Computed values

| compound | space group | case | functional | remark | result | measured |
|---|---|---|---|---|---|---|
| MgTe (magnesium telluride) | R-3m | - | LDA | - | theoretical bandgap energy 1.77 eV | MgTe (phase not stated): band gap 3.6 eV |
| Al1 As1 Ga4 N4 | I-4m2 | at 5 GPa | r2SCAN-L | - | cell volume per atom 12.7 Å³ per atom | - |
| Cd4 Hg1 Se4 Te1 | Imm2 | - | PBEsol | - | bulk modulus B 49 GPa | - |
| B2 Hf2 In1 | Cmmm | - | r2SCAN+SOC | - | cell volume per atom 14.8 Å³ per atom | - |
| TaNb3Mn2 | Fmm2 | - | HSE06 | - | cell volume per atom 17.0 Å³ per atom | - |
| Al1 Au1 S2 | I4/mcm | - | WC | - | theoretical bandgap energy 0.00 eV | - |
| Al1 Cu2 Sc1 Se4 | I-42m | - | PET-OMat-S (machine-learned potential) | - | polycrystalline shear modulus in the Voigt-Reuss-Hill approximation 17.27 GPa; Young's modulus (Voigt–Reuss–Hill average) 47.43 GPa; second-order elastic constant C11 79.82 GPa; second-order elastic constant C12 61.49 GPa; second-order elastic constant C13 52.17 GPa; second-order elastic constant C33 71.80 GPa | - |
| Pt1 S1 Se3 Ti1 | Pm | +0.75% biaxial strain in the (100) plane | rVV10 | without LO-TO splitting | highest phonon wavenumber at q = 0 (without LO–TO splitting) 393 cm^-1 | - |